Calculated properties

Formula	Symmetry	Case	Functional	Remark	Result	measured
ReWS$_{4}$	-	isolated sheet	SevenNet-0 (machine-learned potential)	-	energy of formation -0.65 eV/atom	-
FeCu$_{2}$F$_{6}$	P4$_{2}$/mnm	-	PBE+U	-	energy of formation -2.08 eV/atom	-
cubic barium stannate	-	starting from the Pm-3m structure	LDA	-	computed smallest direct gap 0.778 eV	smallest direct gap = 3.5 eV (single crystal, onset of direct absorption, approximate, ellipsometry)
WSiC$_{2}$	P6$_{3}$mc	-	PBEsol	-	density of states within about 0.2 eV of the Fermi level 0.364 states/eV per atom	-
ordered SnS$_{1.25}$Se$_{0.75}$	Cm	Cm-ordered, unlike-pair fraction 54%	LDA	doubtful: it includes the strain energy of another functional's geometry	energy of formation -0.44 eV/atom	-
Nb$_{3}$Ta$_{3}$CN$_{5}$	P4mm	-	AM05	-	density of states within about 0.4 eV of the Fermi level 0.395 states/eV per atom	-
Al$_{3}$Nb$_{4}$C$_{6}$	P6$_{3}$/mmc	cell parameters taken from Zr$_{4}$Al$_{3}$C$_{6}$	r2SCAN	-	density of states within about 0.4 eV of the Fermi level 0.236 states/eV per atom	-
ordered TiSi$_{0.625}$Ge$_{0.375}$	P2/m	under uniaxial strain of +3% in the [001] direction	PET-OMAD-S (machine-learned potential)	-	volume 14.8 Å³/atom	-
ordered Cd$_{0.25}$Zn$_{0.75}$S$_{0.5}$Se$_{0.5}$	P3m1	under uniaxial strain of +1.2% in the [1$\bar{1}$00] direction	PBE	-	mean transverse strain -0.339 %	-
TiSSe	-	isolated sheet	revPBE	-	electron affinity 5.59 eV	-
ordered Sn$_{0.25}$Ge$_{0.375}$Si$_{0.375}$	R3m	-	PBEsol	-	volume 24.4 Å³/atom	-
ZrAl$_{2}$SrO$_{6}$	I$\bar{4}$2m	-	MACE-MPA-0+D3(BJ) (machine-learned potential)	-	volume 10.2 Å³/atom	-
MnBr2	C2/m	+1.6% biaxial strain in the (001) plane, other dimensions held	LDA+U	-	largest spin moment on one atom 4.568 μB	unstrained MnBr2 (CdI2 type, P-3m1): ordered moment = 5 μB (for Mn)
SrAl3Ga	F222	-	PET-OMat-S (machine-learned potential)	-	volume 22.3 Å³/atom	-
rock-salt LaO	Fm-3m	-	SCAN	-	density of states within about 0.2 eV of the Fermi level 0.480 states/eV per atom; mean Fermi velocity 7.364 10⁵ m/s	-
AlGa3N4	P3m1	-	PET-OMat-S (machine-learned potential)	-	energy of formation -0.75 eV/atom	-
MnCoS	F-43m	-	SevenNet-l3i5 (machine-learned potential)	-	lowest optical phonon at the zone centre (negative if imaginary) -106.6 cm⁻¹	-
YbSi	Cmcm	under uniaxial strain of +1.6% in the [100] direction	r2SCAN+D3(BJ)	-	density of states within about 0.2 eV of the Fermi level 0.305 states/eV per atom; energy relative to the unstrained cell 1.622 meV/atom; uniaxial stress, positive in tension 1.480 GPa	-
SnSi$_{5}$	Imm2	-	optB86b-vdW	-	hole mass (harmonic mean over directions) 0.191 m_e	-
SnZrS$_{4}$	P2/m	under uniaxial strain of +2% in the [001] direction	LDA	without LO-TO splitting	top optical phonon 330 cm-1	-
PdPtFe$_{2}$	P4/mmm	FM state	PBE	-	density of states within about 0.4 eV of the Fermi level 0.758 states/eV per atom; spin polarisation near the Fermi level -52.83 %; largest spin moment on one atom 2.948 μB	-
rock salt lead telluride	-	-	PBEsol	-	shear modulus (Hill average) 27.58 GPa; Young's modulus (Hill average) 68.79 GPa; elastic constant C11 127.1 GPa; elastic constant C12 4.40 GPa; elastic constant C44 15.07 GPa	shear modulus = 22.6 GPa, Young's modulus = 54.1 GPa (300 K, ultrasonic pulse-echo), C11 = 108 GPa (NaCl structure, single crystal, 298 K, ultrasonic), C12 = 7.64 GPa (single crystal, 303.2 K), C44 = 13.2 GPa (single crystal)
PbZrBa$_{2}$O$_{6}$	P4/mmm	-1.2% equibiaxial strain in (001)	PBEsol	-	strain normal to the (001) plane 0.692 %	-
Cu$_{2}$AgCl$_{3}$	I$\bar{4}$m2	-	GFN1-xTB (tight binding)	-	mean electron mass 0.60 m_e	-
ordered CdS$_{0.25}$Se$_{0.5}$Te$_{0.25}$	P3m1	-0.5% equibiaxial strain in (0001)	PET-OMat-S (machine-learned potential)	-	volume 30.3 Å³/atom	-
In$_{6}$SbBi$_{5}$	Pmm2	+1% equibiaxial strain in (001)	PBE	-	volume 31.1 Å³/atom	-
AlGa$_{5}$N$_{5}$P	P3m1	-	PBE+D3	-	volume 12.8 Å³/atom	-
In$_{5}$AlAs$_{6}$	Cm	under uniaxial strain of -2% in the [010] direction	PBEsol	-	lattice constant a 7.415 Å; lattice constant b 12.49 Å; lattice constant c 7.415 Å; density 5.406 g/cm³; mean distance to the nearest neighbour 2.551 Å; shortest distance from In to its first shell of neighbours 2.601 Å	-
Cu$_{3}$CdS$_{3}$Se	Amm2	-	PBE	-	density 4.910 g/cm³; mean distance to the nearest neighbour 2.326 Å; lattice constant a 3.814 Å; lattice constant b 7.732 Å; lattice constant c 10.97 Å; mean distance from the Cu site to its 4 nearest neighbours 2.316 Å	-
2H-copper gallium oxide	P6$_{3}$/mmc	+3% (0001) biaxial strain, out-of-plane dimension fixed	PBEsol	-	mean distance to the nearest neighbour 1.898 Å; shortest distance from O to its first shell of neighbours 1.855 Å; longest distance from O to its first shell of neighbours 2.028 Å	-
In$_{4}$Ag$_{6}$AuNi	Cm	+1% equibiaxial strain in (010)	r2SCAN	-	volume 18.4 Å³/atom	-
ordered Zr$_{0.25}$Ti$_{0.75}$O$_{2}$	P$\bar{4}$m2	+2.4% equibiaxial strain in (001)	PBE	-	energy relative to the unstrained cell 11.00 meV/atom; mean in-plane stress, positive in tension 6.079 GPa	-